At the PBEsol on r2SCAN+rVV10 geometries level, a polar o-phase (Pca21) ZrO2 (011) film with 4 layers of metal ions and vacuum on both sides (P ∥ c, OH⁻(ads) on the P+ face and H⁺(ads) on the P− face, 1 of each per 38 Å² cell) (remark: not checked against measurements; sensitive to the arrangement of H) shows a ΔE_vac (P+ surface minus P− surface) of 0.92 eV. According to LDA on r2SCAN+rVV10 geometries, a free-standing (011) film of 10 cation layers cut from polar orthorhombic (Pca21) HfO2 (polar axis c, bare) (remark: not checked against measurements; it may have no barrier to the lower form; only metastable) has a ΔE_vac (P+ surface minus P− surface) of -2.63 eV. According to LDA on r2SCAN+rVV10 geometries, a polar o-phase (Pca21) Hf0.5Zr0.5O2 (011) film with 8 layers of metal ions and vacuum on both sides (c-axis polarization, alternating hafnium and zirconium planes, HCl uptake of 3 per 37 Å² per side) (remark: not checked against measurements; it may have no barrier to the lower form; some molecules are loosely bound and turn easily; sensitive to the arrangement of H; only metastable) has a ΔE_vac (P+ surface minus P− surface) of -1.97 eV.